Simulation summary

- the gas-phase reaction [LaMe3]2 → 2 LaMe3: a collision-limit estimate on ωB97M-V//PBE0-D3(BJ) (remark: not checked against measurements) maximum possible log10 k∞ at 200 °C, k∞ in s⁻¹ -5.4, maximum possible log10 k∞ at 300 °C, k∞ in s⁻¹ -1.1, maximum possible log10 k∞ at 400 °C, k∞ in s⁻¹ 2.0
- gas-phase reaction TaCl5(PH3) → TaCl5 + PH3: a collision-limit estimate on r²SCAN-D4//PBE0-D3(BJ) (remark: not checked against measurements) maximum possible log10 k∞ at 200 °C, k∞ in s⁻¹ 10.7, maximum possible log10 k∞ at 300 °C, k∞ in s⁻¹ 11.7, maximum possible log10 k∞ at 400 °C, k∞ in s⁻¹ 12.5